First-principles data

Mn2Au5Si [Pbam] was studied in PBEsol, where its average volume per atom equals 16.0 A^3/atom.

Within r²SCAN, Ge2 La1 Ni2 Ti1 [P3̄m1, No. 164] is found to have an average volume per atom of 17.3 A^3/atom.

Within PBEsol, C5 Ti4 [I4/m, No. 87] is found to have an average volume per atom of 10.9 A^3/atom.

Within AM05, Al3 Co2 W1 [P4̄m2, No. 115] is found to have an average volume per atom of 14.9 A^3/atom.

Sc3IrZn2 [I4/mmm] was studied in PET-OMat-S (machine-learned potential), where its average volume per atom equals 18.0 A^3/atom.

Ag1 Cl3 K1 [R3̄c, No. 167] was studied in PBEsol, where its average volume per atom equals 24.8 A^3/atom.

Within MACE-MPA-0 (machine-learned potential), As2 O8 Pb1 Ti1 [P3̄, No. 147] is found to have an average volume per atom of 14.2 A^3/atom.

Within LDA, Fe3InCd2 [P4/mmm] is found to have an average volume per atom of 14.7 A^3/atom.